DFT results

Calculations on La2Mn4Al3GaC2 (I4mm) with r²SCAN (remark: doubtful: the reference from which the result counts may be unsound) yield an E_mix (ref. LaMn2Al2C and LaMn2Ga2C, both P4/mmm) of -27.12 meV per atom.